Simulation summary

(CH3)2NNH2 on F-precovered Rh(111) (9.9 F/nm²), in-plane cell area 1.01 nm² by r²SCAN+rVV10//rev-vdW-DF2 (remark: the same calculation in rev-vdW-DF2 missed its lab check on clean surfaces; the slab's lower magnetic state isn't used) -> adsorption energy (negative if bound) -3.23 eV, change in adsorption energy from the clean surface (positive if weaker) -1.25 eV
SiH(CH3)3* on Pt(111) by r²SCAN+rVV10//rev-vdW-DF2 (remark: the same calculation in rev-vdW-DF2 missed its lab check) -> adsorption energy (negative if bound) -0.66 eV, formation energy (against CH4(g), SiH4(g) and H2(g)) 0.08 eV
CO2 adsorbed on Ni-terminated δ-Ni2Si(100) (axes b < a < c) precovered with 5.7 CO per nm², 1.05 nm² cell by optB88-vdW//rev-vdW-DF2 (remark: the same calculation in rev-vdW-DF2 missed its lab check on clean surfaces) -> adsorption energy (negative if bound) -0.35 eV
adsorbed NO on Ru(0001) with preadsorbed CH3 at 5.9 per nm², in-plane cell area 1.02 nm² by RPBE//rev-vdW-DF2 (remark: the same calculation in rev-vdW-DF2 missed its lab check on clean surfaces) -> adsorption energy (negative if bound) -2.09 eV, change in adsorption energy from the clean surface (positive if weaker) 0.09 eV
TiN(111) with 1 ML NH on the next N sites and adsorbed TaF5, intact molecule, surface coverage 1.08 nm^-2 by vdW-DF2 (remark: not checked against measurements; an idealized termination; counts from the monomer, though the vapour can be largely dimers) -> adsorption energy (negative if bound) -0.96 eV
atomic I adsorbed on Ni/Si-terminated NiSi(111) precovered with 1.9 (EtCp) per nm², in-plane cell area 1.54 nm² by RPBE//rev-vdW-DF2 (remark: the same calculation in rev-vdW-DF2 missed its lab check on clean surfaces) -> adsorption energy (negative if bound) -2.42 eV
ZrCp(NMe2)3 adsorbed on a free monolayer of MoS2, with one top S in 16 missing, intact molecule, surface coverage 0.72 nm^-2 by rev-vdW-DF2//r²SCAN+rVV10 (remark: not checked against measurements; the gap nearly closes, so it's sensitive to the cell and method) -> adsorption energy (negative if bound) -0.82 eV
MoO2(acac)2 adsorbed on Mo(110) precovered with 5.7 CH3 per nm², 1.75 nm² cell, acac: acetylacetonate by r²SCAN+rVV10//rev-vdW-DF2 (remark: the same calculation in rev-vdW-DF2 missed its lab check on clean surfaces) -> adsorption energy (negative if bound) -4.33 eV
pyridine adsorbed on fluorinated anatase TiO2(001), with 4.7 terminal F per nm², intact molecule, surface coverage 0.78 nm^-2 by RPBE-D3//r²SCAN+rVV10 (remark: not checked against measurements; the real surface's reconstruction is left out) -> adsorption energy (negative if bound) -1.07 eV
Ni(iPr-dad)2 adsorbed on Al/Ni-terminated NiAl(110) precovered with 4.9 C2H5 per nm², 1.64 nm² cell, iPr-dad: 1,4-diisopropyl-1,4-diazabutadiene by RPBE//rev-vdW-DF2 (remark: the same calculation in rev-vdW-DF2 missed its lab check on clean surfaces) -> adsorption energy (negative if bound) 0.71 eV, change in adsorption energy from the clean surface (positive if weaker) 0.26 eV
hydroxylated bixbyite In2O3(111) (3.4 bridging OH per nm²) with adsorbed W(CO)6, intact molecule, surface coverage 0.56 nm^-2 by rev-vdW-DF2//r²SCAN+rVV10 (remark: not checked against measurements; a bond of the surface opens) -> adsorption energy (negative if bound) -0.54 eV
F2 adsorbed on GaN(0001), with NH2 on three in four of the top Ga atoms and NH3 on the rest, coverage 0.95 per nm², intact by HSE06-D3//r²SCAN+rVV10 (remark: not checked against measurements; the slab has an unscreened polarization field; at best metastable, as a reacted form is lower in r2SCAN+rVV10) -> adsorption energy (negative if bound) 0.00 eV
CH3CH2CH3 on Al/Cu-terminated θ-CuAl2(101) by RPBE//rev-vdW-DF2 (remark: the same calculation in rev-vdW-DF2 missed its lab check) -> adsorption energy (negative if bound) 0.13 eV, formation energy (against CH4(g) and H2(g)) 1.74 eV
Co(iPr-amd)2 adsorbed on Si-terminated CoSi2(111) precovered with 0.7 iPr-amd per nm², 1.49 nm² cell, iPr-amd: N,N'-diisopropylacetamidinate by RPBE//rev-vdW-DF2 (remark: the same calculation in rev-vdW-DF2 missed its lab check on clean surfaces; may be bound too weakly, as this method favours another spin) -> adsorption energy (negative if bound) 2.89 eV
SiHCl3 adsorbed on hydroxylated hexagonal La2O3(0001), with 10.0 OH per nm², coverage 0.83 per nm², intact by rev-vdW-DF2//r²SCAN+rVV10 (remark: not checked against measurements; one of several forms of this termination; the surface is metastable, as it has a lower form; at best metastable, as a reacted form is lower in r2SCAN+rVV10) -> adsorption energy (negative if bound) -1.88 eV
TaCl5 at the mono-Cl-terminated Si(111) surface, one Cl per topmost Si, intact molecule, surface coverage 0.87 nm^-2 by r²SCAN+rVV10 (remark: not checked against measurements) -> adsorption energy (negative if bound) -0.36 eV
Cl2 adsorbed at the fluorinated (-111) face of monoclinic ZrO2, 18.0 F per square nanometre, intact molecule, surface coverage 0.75 nm^-2 by r²SCAN+rVV10 (remark: not checked against measurements; the surface is metastable, as it has a lower form) -> adsorption energy (negative if bound) -0.38 eV
SiH2Cl2 adsorbed on the Si-terminated (011) surface of MnP-type RhSi (axes b < a < c) with 10.1 F per nm² adsorbed beforehand, in-plane cell area 1.58 nm² by optB88-vdW//rev-vdW-DF2 (remark: the same calculation in rev-vdW-DF2 missed its lab check on clean surfaces; the surface itself rearranges; the layer rearranges into a lower form than its reference; the layer has a lower arrangement that the search missed; may include a further rebuilding of the surface) -> adsorption energy (negative if bound) -0.54 eV
C2H4 adsorbed on Al-terminated Ni2Al3(10-11) by rev-vdW-DF2 (remark: this method missed its lab check) -> adsorption energy (negative if bound) -1.66 eV, formation energy (against CH4(g) and H2(g)) 0.70 eV
SiHBr3 adsorbed on Si-terminated Mo5Si3(110) by RPBE//rev-vdW-DF2 (remark: the same calculation in rev-vdW-DF2 missed its lab check) -> adsorption energy (negative if bound) 0.35 eV, formation energy (against HBr(g), SiH4(g) and H2(g)) -1.70 eV
AlCl adsorbate on the RhAl(110) slab with mixed Al–Rh termination and a pre-existing P adlayer of 7.9 atoms/nm², in-plane cell area 1.01 nm² by r²SCAN+rVV10//rev-vdW-DF2 (remark: the same calculation in rev-vdW-DF2 missed its lab check on clean surfaces; the surface itself rearranges; the layer rearranges into a lower form than its reference; the search may have missed a lower arrangement of the layer) -> adsorption energy (negative if bound) -2.63 eV, change in adsorption energy from the clean surface (positive if weaker) 0.93 eV
Si3H8 adsorbed on CsCl-type RuSi(110), Ru/Si termination, Cl precoverage 7.2 nm⁻², in-plane cell area 0.97 nm² by RPBE//rev-vdW-DF2 (remark: the same calculation in rev-vdW-DF2 missed its lab check on clean surfaces; the surface itself rearranges; the layer rearranges into a higher form than its reference, and a lower one may exist; it may split as it lands) -> adsorption energy (negative if bound) -0.41 eV
CoCp(CO)2 adsorbed on 4H-SiC(0001), with one H on each top Si atom, intact molecule, surface coverage 1.02 nm^-2 by rev-vdW-DF2//r²SCAN+rVV10 (remark: not checked against measurements) -> adsorption energy (negative if bound) -0.38 eV
pyridine adsorbed on GaAs(110), with one OH on each top Ga and one H on each top As, intact molecule, surface coverage 0.74 nm^-2 by RPBE-D3//r²SCAN+rVV10 (remark: not checked against measurements; the surface is metastable, as it has a lower form) -> adsorption energy (negative if bound) -0.70 eV
MoF6 adsorbed on amorphous HfO2 (F: 6.7 nm⁻²), intact molecule, surface coverage 0.84 nm^-2 by ωB97M-V//r²SCAN+rVV10 (remark: not checked against measurements; one small patch, and a learned potential made the glass; the surface is metastable, as it has a lower form; a bond of the surface opens) -> adsorption energy (negative if bound) -1.72 eV
CoCp(CO)2 adsorbed on hydroxylated wurtzite ZnO(0001), with 5.6 bridging OH per nm², intact molecule, surface coverage 0.92 nm^-2 by RPBE-D3//r²SCAN+rVV10 (remark: not checked against measurements; the slab has an unscreened polarization field; a bond of the surface opens) -> adsorption energy (negative if bound) -1.56 eV
Al(CH3)3 adsorbate on the IrAl(110) slab with mixed Al–Ir termination and a pre-existing adlayer of 2.9 PF3 units per nm², in-plane cell area 1.02 nm² by r²SCAN+rVV10//rev-vdW-DF2 (remark: the same calculation in rev-vdW-DF2 missed its lab check on clean surfaces; a bond is so stretched that an adsorbate may be little more than its pieces; an adsorbed state may be short-lived) -> adsorption energy (negative if bound) -1.75 eV, change in adsorption energy from the clean surface (positive if weaker) 0.32 eV
Sn(NMe2)4 adsorbed on fluorinated bixbyite Y2O3(111), with 3.1 bridging F per nm², intact molecule, surface coverage 0.52 nm^-2 by HSE06-D3//r²SCAN+rVV10 (remark: not checked against measurements) -> adsorption energy (negative if bound) -2.54 eV
atomic I on acac-precovered Ir(111) (3.1 acac/nm²), 1.61 nm² cell, acac: acetylacetonate by r²SCAN+rVV10//rev-vdW-DF2 (remark: the same calculation in rev-vdW-DF2 missed its lab check on clean surfaces; the layer has a lower arrangement that the search missed; the search may have missed a lower arrangement of the layer) -> adsorption energy (negative if bound) -2.86 eV
CH3C(O)CHCCH2 adsorbed on an IrSi(011) slab (axes b < a < c), Si-terminated and precovered with 15.3 Si per nm², in-plane cell area 1.57 nm² by RPBE//rev-vdW-DF2 (remark: the same calculation in rev-vdW-DF2 missed its lab check on clean surfaces; the surface itself rearranges; the layer is metastable) -> adsorption energy (negative if bound) -1.79 eV, change in adsorption energy from the clean surface (positive if weaker) -0.25 eV
CH3I adsorbed on Sc/Si-terminated ScSi(010) (axes c < a < b) by rev-vdW-DF2 (remark: this method missed its lab check) -> adsorption energy (negative if bound) -0.92 eV, formation energy (against CH4(g), HI(g) and H2(g)) -0.26 eV
H2 adsorbate on the CoSi(100) slab with mixed Co–Si termination and a pre-existing H adlayer of 17.9 atoms/nm², in-plane cell area 1.17 nm² by r²SCAN+rVV10//rev-vdW-DF2 (remark: the same calculation in rev-vdW-DF2 missed its lab check on clean surfaces; the slab's lower magnetic state isn't used) -> adsorption energy (negative if bound) -0.06 eV